Simulation summary

intergranular diffusion of Re along the Σ5 (310)[001] symmetrical tilt boundary in fcc Ir / r2SCAN meta-GGA (remark: this method missed its lab check) / Arrhenius activation energy for diffusion along [001], including any point-defect formation term: 2.69 eV
monoclinic HfO2 (space group P21/c), Mg on Hf's site next to Ti on Hf's site, net spin 0 μB at charge -2 and 1 μB at charge -3 / r2SCAN meta-GGA (remark: the pair isn't bound at some charges; such barriers missed their lab check, and real ones can be far lower) / classical electron capture barrier at charge -2 from the configuration coordinate diagram: 0.01 eV / activation barrier for capture of an electron at charge -2, Marcus model: 0.01 eV
rutile MgF2, gold-for-magnesium substitution (AuMg) / DD-RSH-CAM / r_min(Au–F), charge state q = +2: 1.87 angstrom / off-centre displacement of the Au atom at charge +2: 0.01 angstrom / r_min(Au–F), charge state q = +1: 2.05 angstrom / off-centre displacement of the Au atom at charge +1: 0.00 angstrom / r_min(Au–F), charge state q = 0: 2.09 angstrom / off-centre displacement of the Au atom at charge 0: 0.00 angstrom
CdTe (space group F-43m), interstitial Ag at the Te core of the 30° Shockley partial, Burgers vector 1/6⟨112⟩, line along ⟨110⟩, glide plane (111), lowest core structure found, one defect per 18.5 Å of line / HSE06 on r²SCAN geometries (remark: not checked against measurements) / thermodynamically stable defect charge state at the core, E_F at 57% of the band gap above the VBM: 1 e / equilibrium charge state q in the bulk for E_F = E_VBM + 57% of E_g: 1 e
bare a-Al2O3, Cl atom (in Cl3Zr; bonded to Zr; one of 2 alike) of reacted ZrCl4 (split into Cl3Zr (on Al and O) and Cl (on Al)), coverage 0.90 per nm² / PBEsol ΔSCF on r²SCAN+rVV10 geometries (remark: its lab check passed, but had no case like this; one small patch, and a learned potential made the glass; other products may be lower) / binding energy E_b of the chlorine 2p3/2 level with respect to the vacuum level of the surface without adsorbates (calibrated to one measured line): 204.91 eV
gaseous Si(SiH3)Cl3, name: trichloro(silyl)silane / binary-encounter-Bethe (BEB) theory on G0W0 levels//ωB97X-D3(BJ) (remark: not checked against measurements) / k_iz (Maxwellian, T_e = 2 eV): 2.9e-16 m³/s / k_iz (Maxwellian, T_e = 3 eV): 3e-15 m³/s / k_iz (Maxwellian, T_e = 5 eV): 2.2e-14 m³/s / k_iz (Maxwellian, T_e = 10 eV): 1.2e-13 m³/s
p(2×1)-O/W(110) (0.5 ML, threefold hollow), surface W atom (bonded to 2 O and 10 W, and to N of the adsorbate; 1.0 Å below the adsorbate-free surface's top heavy atom) beside the adsorbed product of the step Ti(NMe2)4 → Ti(NMe2)3* + NMe2*, coverage 0.88 per nm² / PBEsol ΔSCF on r²SCAN+rVV10 geometries (remark: its lab check passed, but had no case like this; the product may have lower forms) / W 4f7/2 core-level binding energy relative to E_F (calibrated against one experimental peak): 31.87 eV / ΔBE(W 4f7/2) vs. the substrate peak: 0.48 eV
Nb (space group Im-3m), in shear on (110) along [001], other stresses relaxed / r2SCAN meta-GGA (remark: the structure may change to another form before the highest stress; past the first instability in r2SCAN) / minimum acoustic wave modulus ρv_min² (35% shear strain): -5.5 GPa
N,Cl-codoped tetragonal ZrO2 (P42/nmc) with anion-site fractions of 1.56% N and 1.56% Cl, stress-free, Zr32O62NCl cell / r2SCAN meta-GGA (remark: not checked against measurements; the tetragonal cell is distorted, and is tetragonal only on average) / tr(ε_∞)/3: 5.09
amorphous SiC:H with a hydrogen content of 42 at.% (simulation cell Si40C44H60), reaction Si-C + HCl → Si-Cl + H-C of one molecule with one Si-C bond, at one 1.9 Å bond picked for a low transition state, with the attacked Si bonded to 4 C, and the leaving C to 4 Si at angles of 84°, 104° and 136° to the bond / transition-state theory on r²SCAN+rVV10 (remark: not checked against measurements; the glass is a bond-switching model; may be several orders of magnitude too high; the highest of 2 saddles; rough, as the saddle's unstable mode wasn't resolved; no tunnelling or back reaction) / decadic logarithm of the rate coefficient in s⁻¹ for a molecule in the site neighbouring the bond at 25 °C: 0.4 / reaction rate per bond at 25 °C in equilibrium with a gas reservoir at 1 bar (log10 of the value in s⁻¹): -4.1
cleavage of the Si–Si bond in the Si cluster model SiF3-SiH2SiH3 by aqueous F⁻, 3 further explicit waters, etchant at 1 mol/L, associative path / LC-ωPBE-D3(BJ)/SMD//B3LYP-D4 (remark: this method missed its lab check) / ΔG(separated reactants → product complex) at 25 °C: -114.6 kJ/mol
amorphous SiO2 surface bearing 4.1 OH per square nanometre, etch step (*O)2SiF2 + HF(g) + NH3(g) → (*O)SiF3 + *OH + NH3(g) (HF breaking the Si-O back bond, with NH3 as the proton's relay), at a site where one Si atom starts bonded to F at 1.58, F at 1.58, O at 1.59, O at 1.61 Å, 1.45 nm² cell / r²SCAN+rVV10 (remark: this method missed its lab check on barriers; a barrierless path may exist; a higher saddle may lie on the way; one patch of a glass that a learned potential made; one site of one small amorphous model; the reference surface relaxed to a lower form; the saddle covers only a later part of the step; the surface is metastable, as it has a lower form) / E_a from the initial state of the path: 0.85 eV / E_TS relative to the separated reactants: -1.15 eV
Si–Si bond rupture in aqueous medium with NH2O⁻ as the etching species (silicon represented by the cluster SiF3–SiH3), 3 further explicit waters, etchant at 1 mol/L, associative path / DLPNO-CCSD(T)/CBS//B3LYP-D4 plus ωB97M-V/SMD solvation (remark: this method missed its lab check; no saddle was found, so a constrained structure stands in for it) / G_rel of the 1st TS (forming Si–N bond, 25 °C, zero at separated reactants): 42.3 kJ/mol
a-InZnO (In:Zn = 2:1), O atom (bonded to 2 In and 1 Zn; 3.59 Å from the defect) at an O vacancy with one H 4.4 Å away (charge -1; as H on metal; the missing O was bonded to 2 In and 2 Zn; the metals nearest to the vacant site are In at 1.8 Å, In at 2.0 Å, Zn at 2.2 Å, Zn at 3.2 Å and In at 3.5 Å) / r2SCAN meta-GGA (remark: not checked against measurements; a learned potential made the glass; the structure isn't a minimum in HSE06; it may ionize in a larger cell; metals trap two of the electrons, and in HSE06 such forms are almost never as stable as charge +1; without the cell's charged background, about 0.2 eV higher per unit of positive charge; with the core hole its sign may differ) / O 1s binding energy shift without final-state effects, relative to the O average in the defect-free film: -0.21 eV / initial-state O 1s core-level binding energy shift relative to the same atom in the defect-free structure: -0.09 eV
initially bare tetragonal SrTiO3(001), SrO-ended, after adsorbing 5.0 HBr per nm², removal of one surface atom as SrBr2(g), 1.21 nm² cell / HSE06//r²SCAN+rVV10 (remark: not checked against measurements; a rebuilt layer, which a real surface needn't reach; an upper bound) / removal energy at the easiest site found, with any ligands taken from the surface: 2.83 eV
the reaction Co(tmeda)Cl2* → Co(CH3N(CH2)CH2CH2N(CH3)CH3)Cl2* + H* on Si-terminated CoSi2(111), tmeda: tetramethylethylenediamine / rev-vdW-DF2 (remark: the barrier may be far too high, as the path may not begin at the reactant's lowest pose) / ΔE_ZPE‡ for the forward reaction: -0.22 eV
I-covered Ru(0001) at a coverage of 5.3 I atoms/nm², starting from the clean surface, removal of one surface atom as RuI3(g), 0.76 nm² cell / RPBE//r²SCAN+rVV10 (remark: not checked against measurements; an upper bound) / removal energy at the easiest site found, with any ligands taken from the surface: 7.96 eV
alpha-As2Te3 (space group C2/m), Ag on As's site, on the 4i site with 6 Te neighbours at a mean 2.87 Å / r²SCAN+rVV10 (remark: this charge state isn't settled) / r_min(Ag–Te), charge state q = 0: 2.78 angstrom / off-centre displacement of the Ag atom at charge 0: 0.11 angstrom / r_min(Ag–Te), charge state q = -1: 2.71 angstrom / off-centre displacement of the Ag atom at charge -1: 0.29 angstrom / r_min(Ag–Te), charge state q = -2: 2.80 angstrom / off-centre displacement of the Ag atom at charge -2: 0.12 angstrom
wurtzite ZnO, nitrogen-for-oxygen substitution adjacent to a sodium-for-zinc substitution (NO–NaZn), charge +2, spin 1, about C1 symmetry, nucleus: Zn with 3 O at 1.92 to 1.94 Å and 1 N at 2.10 Å, 2.1 Å from the atom with the most spin / DD-PBE0 on HSE06 geometries / ⁶⁷Zn quadrupolar coupling constant C_Q: 34.7 MHz / Voronoi atomic spin population ρ: 0.054 electrons
MoC (space group P-6m2), gallium in an interstitial position (Ga_i) / r2SCAN meta-GGA / Ga Bader charge: 0.44 e / Ga magnetic moment: 0 μB / V_rel: 16.2 Å^3 / d_min(Ga-C): 1.87 angstrom / d_min(Ga-Mo): 2.34 angstrom
hydroxylated β-Ga2O3(010) at a terminal OH coverage of 5.8 nm⁻² and a bridging OH coverage of 5.8 nm⁻², O atom (bonded to H and C, and to Ga of the surface; donating 2 H bonds to O) of intact adsorbed MeOH, coverage 0.73 per nm² / r²SCAN ΔSCF on r²SCAN+rVV10 geometries (remark: its lab check passed, but had no case like this) / binding energy E_b of the oxygen 1s level with respect to the vacuum level of the surface without adsorbates (calibrated to one measured line): 538.70 eV / ΔBE(O 1s) vs. the substrate peak: 2.96 eV / initial-state component of the O 1s binding energy shift with respect to the substrate line: 1.59 eV / O 1s final-state shift vs. the substrate line: 1.37 eV
p(2×1)-O/Mo(110) (0.5 ML, threefold hollow), C atom (in C5HF6O2; bonded to O and 2 C; one of 2 alike) of reacted hexafluoroacetylacetone (enol) (split into C5HF6O2 (on Mo) and H (on O)), coverage 0.89 per nm² / PBEsol ΔSCF on r²SCAN+rVV10 geometries (remark: not checked against measurements; other products may be lower) / core-level C 1s binding-energy shift (relative to C bonded to O and 2 C in gaseous Hhfac, a mean over 2 such atoms, after adding the adsorbate-free surface's work function): -4.27 eV
ZnO (P63mc) with Y on 1.39% of the Zn sites (5.9×10²⁰ cm⁻³), periodic array of neutral dopants, at the undoped r2SCAN lattice, no spin-orbit coupling / LAK on r²SCAN geometries (remark: the same calculation in HSE06 missed its lab check) / computed band-gap change ΔE_g for jellium electron doping of the pure host to the same carrier concentration: -0.004 eV / optical bandgap increase of the undoped host with as many excess electrons in a homogeneous neutralizing background: 0.920 eV / optical mass of the pristine host at the same free-electron density with compensating jellium: 0.398 m₀ / bare plasma energy of the jellium-doped host at the same electron density: 1.43 eV
a-In–Ga–Zn–O with cation ratio In:Ga:Zn = 2:1:2, O atom (bonded to 2 In and 1 Zn; 1.73 Å from the defect) at interstitial H (charge -1; as a hydroxyl; nearest metals Zn at 2.5 Å, In at 2.8 Å, In at 3.0 Å, In at 3.1 Å and Zn at 3.2 Å) / LAK on r²SCAN geometries (remark: such values missed their lab check; a learned potential made the glass; metals trap two of the electrons, and in HSE06 such forms are almost never as stable as charge +1) / ¹⁷O quadrupolar coupling constant C_Q: 2.79 MHz
gaseous InMe(OEt), name: ethoxo(methyl)indium / binary-encounter-Bethe (BEB) theory on G0W0 levels//ωB97X-D3(BJ) (remark: not checked against measurements) / total electron-impact ionization cross section at 8 eV: 0.0570 Å² / total electron-impact ionization cross section at 10 eV: 0.414 Å² / total electron-impact ionization cross section at 12 eV: 1.16 Å² / total electron-impact ionization cross section at 15 eV: 2.76 Å² / total electron-impact ionization cross section at 20 eV: 6.15 Å² / total electron-impact ionization cross section at 30 eV: 10.9 Å²
otherwise hydrogen-covered InN(0001) surface, reaction CH3* + H* → CH4(g) (recombinative desorption) at two neighbouring top atoms (In-CH3 and In-H), H on three top atoms in four, 1.30 nm² cell / r²SCAN+rVV10 / transition-state interatomic distance of the C–H bond made in the reaction: 1.55 angstrom / TS bond length of the In–C bond that is cleaved: 2.35 angstrom / TS bond length of the In–H bond that is cleaved: 2.03 angstrom / lower bound on the imaginary frequency of the transition state: 1379 cm^-1
grain-boundary diffusion of Au along the Σ11 (113)[1-10] symmetric tilt boundary of fcc Cu / RPBE (remark: the same calculation in r2SCAN missed its lab check) / solute segregation energy from the preferred site in bulk copper (negative for binding): -0.20 eV
gaseous GaMe3(thf), name: trimethyl(tetrahydrofuran)gallium / G0W0@ωB97X-D3(BJ)//ωB97X-D3(BJ) (remark: not checked against measurements) / ionization energy of occupied level 2, counted from the highest, degenerate levels grouped: 10.9 eV / ionization energy of occupied level 3, counted from the highest, degenerate levels grouped: 12.0 eV / ionization energy of occupied level 4, counted from the highest, degenerate levels grouped: 12.8 eV / ionization energy of occupied level 5, counted from the highest, degenerate levels grouped: 13.0 eV / ionization energy of occupied level 6, counted from the highest, degenerate levels grouped: 13.3 eV / ionization energy of occupied level 7, counted from the highest, degenerate levels grouped: 13.9 eV
amorphous In-Ga oxide (In:Ga = 1:2), O atom (bonded to 3 Ga at 1.81 to 2.10 Å), defect-free, quenched sample 7 / HSE06 on r²SCAN geometries (remark: such values missed their lab check; a learned potential made the glass) / ¹⁷O quadrupolar coupling constant C_Q: 5.77 MHz
a-In–Ga–Zn–O with cation ratio In:Ga:Zn = 2:1:1, O atom (bonded to 2 Ga and 1 Zn; 2.83 Å from the defect) at interstitial H (charge +1; as a hydroxyl; nearest metals Zn at 2.5 Å, In at 2.5 Å, Ga at 2.7 Å, In at 2.7 Å and In at 2.9 Å) / r2SCAN meta-GGA (remark: not checked against measurements; a learned potential made the glass; includes a lasting rearrangement of the glass; without the cell's charged background, about 0.2 eV higher per unit of positive charge; with the core hole its sign may differ) / O 1s binding energy shift without final-state effects, relative to the O average in the defect-free film: -0.33 eV / initial-state O 1s core-level binding energy shift relative to the same atom in the defect-free structure: -0.07 eV
Sn interstitial in a-HfO2, mean over cells' lowest sites / DD-PBE0 on r²SCAN geometries (remark: not checked against measurements; a learned potential made the glass) / (4+/2+) CTL above the VBM: 2.59 eV / (2+/0) CTL above the VBM: 4.13 eV
the gas-phase silylation Mo(N(CH3)2)4 + SiH2Cl2 → Mo(N(CH3)2)3(SiHCl2) + HN(CH3)2 / PBE0-D3(BJ)//ωB97X-D3(BJ) (remark: not checked against measurements) / enthalpy of reaction at 298 K: 12.2 kJ/mol